Computed values

- amorphous indium gallium oxide with an atomic In:Ga ratio of 1:5, O atom (bonded to 3 Ga; 2.93 Å from the defect) at an O vacancy holding one H (charge -1; as H on metal; the missing O was bonded to 3 Ga; nearest metals Ga at 2.0 Å, Ga at 2.2 Å, Ga at 2.2 Å, Ga at 3.4 Å and In at 3.5 Å): DFT (r2SCAN) (remark: such values missed their lab check; a learned potential made the glass; it may ionize in a larger cell; metals trap two of the electrons, and in HSE06 such forms are almost never as stable as charge +1) quadrupole coupling C_Q of ¹⁷O 6.41 MHz, field-gradient asymmetry η 0.64
- amorphous InGaZnO_x (In/Ga/Zn molar ratio 3/1/1), O atom (bonded to 3 In and 1 Zn at 1.96 to 2.36 Å), melt-quench model no. 5, without defects: DFT (r2SCAN) (remark: such values missed their lab check; a learned potential made the glass) quadrupole coupling C_Q of ¹⁷O -2.22 MHz, field-gradient asymmetry η 0.45
- amorphous InGaZnO4 (a-InGaZnO4), O atom (bonded to 3 Ga; 3.51 Å from the defect) at an O vacancy holding one H (charge -1; as H on metal; the missing O was bonded to 3 In; nearest metals In at 1.7 Å, In at 1.8 Å, In at 2.2 Å, Zn at 3.1 Å and In at 3.2 Å): HSE06 on r2SCAN geometries (remark: such values missed their lab check; a learned potential made the glass; it may ionize in a larger cell; metals trap two of the electrons, and in HSE06 such forms are almost never as stable as charge +1) quadrupole coupling C_Q of ¹⁷O 6.18 MHz
- amorphous Ga2O3, O atom (bonded to 3 Ga; 3.82 Å from the defect) at an O vacancy holding two H (charge 0; as two H on metals; the missing O was bonded to 3 Ga; nearest metals Ga at 1.8 Å, Ga at 1.9 Å, Ga at 2.0 Å, Ga at 2.8 Å and Ga at 3.2 Å): DFT (r2SCAN) (remark: such values missed their lab check; a learned potential made the glass) quadrupole coupling C_Q of ¹⁷O 5.95 MHz, field-gradient asymmetry η 0.36
- amorphous InGaZnO_x (In/Ga/Zn molar ratio 4/1/1), O atom (bonded to 3 In and 1 Zn; 2.68 Å from the defect) at an O vacancy holding one H (charge -1; as H on metal; the missing O was bonded to 3 In; nearest metals In at 2.0 Å, In at 2.1 Å, In at 2.3 Å, In at 3.1 Å and In at 3.3 Å): DFT (r2SCAN) (remark: such values missed their lab check; a learned potential made the glass; metals trap two of the electrons, and in HSE06 such forms are almost never as stable as charge +1; includes a lasting rearrangement of the glass) quadrupole coupling C_Q of ¹⁷O -2.07 MHz, field-gradient asymmetry η 0.72
- amorphous InGaZnO_x (In/Ga/Zn molar ratio 5/1/6), O atom (bonded to 1 Ga and 3 Zn; 3.68 Å from the defect) at an O vacancy (charge 0; the missing O was bonded to 2 In and 2 Zn; nearest metals In at 1.8 Å, In at 1.9 Å, Zn at 2.0 Å, Zn at 2.6 Å and Ga at 3.7 Å): HSE06 on r2SCAN geometries (remark: such values missed their lab check; a learned potential made the glass) quadrupole coupling C_Q of ¹⁷O -1.89 MHz
- amorphous InGaZnO_x (In/Ga/Zn molar ratio 1/4/1), O atom (bonded to 1 In and 2 Ga; 2.52 Å from the defect) at an O vacancy holding one H (charge -1; as H on metal; the missing O was bonded to 1 In and 2 Ga; nearest metals In at 1.7 Å, Ga at 1.9 Å, Ga at 1.9 Å, Ga at 3.2 Å and Ga at 3.6 Å): HSE06 on r2SCAN geometries (remark: such values missed their lab check; a learned potential made the glass; metals trap two of the electrons, and in HSE06 such forms are almost never as stable as charge +1; the sign means little, as η is near 1) quadrupole coupling C_Q of ¹⁷O -4.42 MHz
- amorphous indium gallium oxide with an atomic In:Ga ratio of 1:2, O atom (bonded to 2 In and 1 Ga; 3.69 Å from the defect) at interstitial H (charge +1; as a hydroxyl; nearest metals Ga at 2.6 Å, Ga at 2.6 Å, Ga at 2.7 Å, Ga at 3.1 Å and In at 3.3 Å): HSE06 on r2SCAN geometries (remark: such values missed their lab check; a learned potential made the glass; includes a lasting rearrangement of the glass) quadrupole coupling C_Q of ¹⁷O 6.49 MHz